DFT results

Crystal; Case; Theory; Remark; ΔE_sub of O relative to the most stable O state there [eV]; Relative energy of interstitial O, referenced to the most stable O state there [eV]
O diffusion along the Σ3 (112)[1-10] symmetric tilt grain boundary in fcc Al; -; DFT-PBEsol; the same calculation in r2SCAN missed its lab check; 0.59; 0.00
diffusive transport of O in a bulk bcc Mo matrix; -; RPBE; the same calculation in r2SCAN missed its lab check; 0.15; 0.00
O diffusion along the coincidence interface of Cu(111) with bcc Ta(110); matched at 14:10 surface cells, rotated by 10.2°, Ta strained by 3.1% and -2.7%; DFT-PBEsol; "the same calculation in r2SCAN missed its lab check; an idealized interface"; 1.01; 0.00
boundary diffusion of O in hcp Ru along the (11-21)[1-100] symmetric tilt boundary; -; DFT-r2SCAN; this method missed its lab check; 0.07; 0.00
O diffusion along the coincidence interface of Cu(111) with Ta-terminated WC-type TaN(0001); matched at 4:3 surface cells, rotated by 30°, TaN strained by -0.6% and -0.6%; DFT-r2SCAN; "this method missed its lab check; an idealized interface"; 0.00; 0.11
diffusion of oxygen in bulk copper; -; DFT-r2SCAN; this method missed its lab check; 0.28; 0.00
O diffusion along the Σ7(321)[-111] STGB in fcc Rh; -; RPBE; the same calculation in r2SCAN missed its lab check; 0.10; 0.00
O migration along the N-terminated Cu(111)/TiN(111) coincidence interface; matched at 4:3 surface cells, rotated by 30°, TiN strained by -2.4% and -2.4%; RPBE; "the same calculation in r2SCAN missed its lab check; an idealized interface"; 0.00; 0.29
O diffusion along the coincidence interface of Rh(111) with Al-terminated α-Al2O3(0001); matched at 3:1 surface cells, rotated by 30°, Al2O3 strained by -2.2% and -2.2%; DFT-r2SCAN; "this method missed its lab check; an idealized interface; the cell's two interfaces act on each other across the thin layer"; 0.28; 0.00